Computed values

| crystal | case | method | remark | result |
|---|---|---|---|---|
| a free-standing (-111) film of 8 cation layers cut from monoclinic (P21/c) Hf0.5Zr0.5O2 | Hf and Zr in alternate planes, in-plane lattice relaxed, with areas as cut, bare | r2SCAN+rVV10 | this method missed its lab check | Δd_7,8/d_bulk (cation layers counted from the higher-vacuum-level face) 0.9 % |
| isolated slab with 8 metal-atom layers built from bulk ferroelectric Pca21 HfO2 in the (101) orientation | P ∥ c, 2 H2O(ads) per face and 1 H⁺ transferred (+ face → − face) per 36 Å² cell | r2SCAN+rVV10 | not checked against measurements | percentage change from bulk in the separation of cation layers 7 and 8 (labelled from the positively polarised face) -2.5 % |
| a free-standing (001) film of 12 cation layers cut from polar orthorhombic (Pca21) ZrO2 | polar axis c, with 1 × (F⁻ added on the positive face and O replaced by F on the negative face) per 27 Å² cell | r2SCAN+rVV10 | not checked against measurements | percentage change from bulk in the separation of cation layers 7 and 8 (labelled from the positively polarised face) -0.1 %; percentage change from bulk in the separation of cation layers 8 and 9 (labelled from the positively polarised face) 0.0 %; percentage change from bulk in the separation of cation layers 9 and 10 (labelled from the positively polarised face) -0.2 %; percentage change from bulk in the separation of cation layers 10 and 11 (labelled from the positively polarised face) 0.6 %; percentage change from bulk in the separation of cation layers 11 and 12 (labelled from the positively polarised face) -1.0 % |